Calculated properties

1. YZrSnC [P-3m1]: HSE06 bulk modulus 108 GPa
2. PdAgAl2 [P4/mmm]: PET-OMat-S (machine-learned potential) bulk modulus 117 GPa